{"compound": "ordered Sn₀.₁Ge₀.₁Si₀.₈C", "space_group": "Pm", "method": "vdW-DF-cx", "direction-averaged hole mass mh (harmonic mean) [mₑ]": 0.623}
{"compound": "ZrSSe", "system": "isolated sheet", "method": "PBEsol", "direction-averaged hole mass mh (harmonic mean) [mₑ]": 0.169}
{"compound": "BiSbSe₂Te", "space_group": "C2/m", "method": "vdW-DF-cx", "remark": "doubtful: the gap is so narrow that the bands may be inverted", "direction-averaged hole mass mh (harmonic mean) [mₑ]": 0.105}
{"compound": "ordered InSe₀.₇₅S₀.₂₅", "space_group": "Pm", "method": "optB86b-vdW", "direction-averaged hole mass mh (harmonic mean) [mₑ]": 0.280}
{"compound": "BiSbSeTe₂", "space_group": "R3m", "system": "isolated sheet, 2 layers", "method": "PBE+D3(BJ)", "direction-averaged hole mass mh (harmonic mean) [mₑ]": 0.293}
{"compound": "ordered Zn₀.₈Cd₀.₂S₀.₈Se₀.₂", "space_group": "Cm", "method": "r2SCAN", "direction-averaged hole mass mh (harmonic mean) [mₑ]": 0.393, "ΔH_mix relative to Cd₅S₄Se (Imm2) and Zn₅S₄Se (Imm2) [meV atom⁻¹]": 8.907}
{"compound": "SrBa₂Na₃P₃", "space_group": "Amm2", "method": "PBE+D3", "remark": "doubtful: the cell isn't fully relaxed", "direction-averaged hole mass mh (harmonic mean) [mₑ]": 0.294, "ΔH_mix relative to NaSrP (P6̄2m) and NaBaP (P6̄2m) [meV atom⁻¹]": 1.769}
{"compound": "GeSb₂Se₂Te₂", "space_group": "R3m", "method": "rev-vdW-DF2", "remark": "doubtful: the gap is so narrow that the bands may be inverted", "direction-averaged hole mass mh (harmonic mean) [mₑ]": 0.155}
{"compound": "Rb₂FCl", "space_group": "P4/mbm", "method": "PBEsol", "remark": "doubtful", "direction-averaged hole mass mh (harmonic mean) [mₑ]": 1.433}
{"compound": "NbTl₃Se₄", "space_group": "I4̄3m", "method": "r2SCAN", "direction-averaged hole mass mh (harmonic mean) [mₑ]": 0.740}
{"compound": "Cs3Mg3Br5Cl4", "space_group": "P-1", "method": "PBEsol+D3(BJ)", "direction-averaged hole mass mh (harmonic mean) [mₑ]": 1.078, "ΔH_mix relative to CsMgCl₃ (R3̄m) and CsMgBr₃ (R3̄m) [meV atom⁻¹]": 2.633}
{"compound": "Sb₂OTe₂", "space_group": "C2/m", "system": "isolated sheet, 1 layer", "method": "PBEsol+D3(BJ)", "direction-averaged hole mass mh (harmonic mean) [mₑ]": 0.506}
{"compound": "Sn₂ZrS₃Se₃", "space_group": "Cm", "method": "rev-vdW-DF2", "remark": "doubtful: the gap is so narrow that the bands may be inverted", "direction-averaged hole mass mh (harmonic mean) [mₑ]": 0.423}
{"compound": "ordered Mg₀.₂₅Cd₀.₂₅Zn₀.₂₅Hg₀.₂₅Te", "space_group": "Aem2", "method": "r2SCAN", "direction-averaged hole mass mh (harmonic mean) [mₑ]": 0.225, "ΔH_mix relative to MgCdHg₂Te₄ (Pmm2) and MgCdZn₂Te₄ (Pmm2) [meV atom⁻¹]": -2.677}
{"compound": "ZrGeSi₄N₈", "space_group": "F4̄3m", "method": "GFN1-xTB (tight binding)", "remark": "doubtful", "direction-averaged hole mass mh (harmonic mean) [mₑ]": 3.614}
{"compound": "V₂ScKCs₂O₈", "space_group": "P3m1", "method": "PBE", "remark": "doubtful", "direction-averaged hole mass mh (harmonic mean) [mₑ]": 3.443}
{"compound": "Hf2SnS2Se4", "space_group": "Cm", "method": "AM05", "direction-averaged hole mass mh (harmonic mean) [mₑ]": 0.415}
{"compound": "NaLiTaNbO6", "space_group": "R3", "method": "PBE", "direction-averaged hole mass mh (harmonic mean) [mₑ]": 2.813, "polycrystalline shear modulus in the Voigt-Reuss-Hill approximation [GPa]": 52.29, "Young's modulus (Voigt–Reuss–Hill average) [GPa]": 131.2, "C11 [GPa]": 183.4, "C12 [GPa]": 44.69, "C13 [GPa]": 41.50}
{"compound": "ordered Mg₀.₂₅Zn₀.₇₅Te", "space_group": "P4̄3m", "method": "PBE", "direction-averaged hole mass mh (harmonic mean) [mₑ]": 0.225, "maximum zone-centre vibrational frequency of the computational cell [cm⁻¹]": 255.0, "ΔH_mix relative to ZnTe (F4̄3m) and MgTe (F4̄3m) [meV atom⁻¹]": 12.71}
{"compound": "ordered Ge₁.₅Sn₀.₅SiN₄", "space_group": "Pm", "method": "r2SCAN", "remark": "doubtful", "direction-averaged hole mass mh (harmonic mean) [mₑ]": 1.819}
{"compound": "MgGeO3", "space_group": "C2/m", "method": "WC", "remark": "doubtful", "direction-averaged hole mass mh (harmonic mean) [mₑ]": 6.748}
{"compound": "ordered In₀.₅Ga₀.₅Se₀.₅Te₀.₅", "space_group": "P3m1", "method": "PBE+D3(BJ)", "direction-averaged hole mass mh (harmonic mean) [mₑ]": 0.098, "polycrystalline shear modulus in the Voigt-Reuss-Hill approximation [GPa]": 16.72, "Young's modulus (Voigt–Reuss–Hill average) [GPa]": 41.76, "C11 [GPa]": 67.99, "C12 [GPa]": 21.16}
{"compound": "Al₂CdSO₃", "space_group": "R3̄m", "method": "LDA", "direction-averaged hole mass mh (harmonic mean) [mₑ]": 0.970}
{"compound": "Ga₂InScO₆", "space_group": "R3", "method": "WC", "remark": "doubtful", "direction-averaged hole mass mh (harmonic mean) [mₑ]": 1.957}
{"compound": "Sc₂Ge₂S₅", "space_group": "P3̄m1", "method": "rev-vdW-DF2", "direction-averaged hole mass mh (harmonic mean) [mₑ]": 0.552}
{"compound": "Al₂Ga₄AsP₅", "space_group": "P1", "method": "PBEsol", "direction-averaged hole mass mh (harmonic mean) [mₑ]": 0.294, "ΔH_mix relative to Ga₂AlP₃ (Cc) and Ga₂AlAs₃ (Cc) [meV atom⁻¹]": 4.686}
{"compound": "WCaPb₂O₆", "space_group": "I4/m", "method": "PBEsol", "direction-averaged hole mass mh (harmonic mean) [mₑ]": 0.732, "maximum zone-centre vibrational frequency of the computational cell [cm⁻¹]": 805.8}
{"compound": "WHfO₅", "space_group": "Cc", "method": "PBE", "remark": "doubtful", "direction-averaged hole mass mh (harmonic mean) [mₑ]": 2.873}
{"compound": "ordered AlP₀.₄As₀.₆", "space_group": "R3m", "method": "r2SCAN", "direction-averaged hole mass mh (harmonic mean) [mₑ]": 0.345}
{"compound": "MoTeSe", "system": "sheet", "method": "LDA", "direction-averaged hole mass mh (harmonic mean) [mₑ]": 0.645}
{"compound": "ScIn₂LaO₆", "space_group": "R3", "method": "optB88-vdW", "remark": "doubtful", "direction-averaged hole mass mh (harmonic mean) [mₑ]": 2.381}
{"compound": "ordered Ba₀.₅Sr₀.₅Zr₀.₅Ti₀.₅O₃", "space_group": "F4̄3m", "method": "PBE+U", "remark": "doubtful", "direction-averaged hole mass mh (harmonic mean) [mₑ]": 1.197}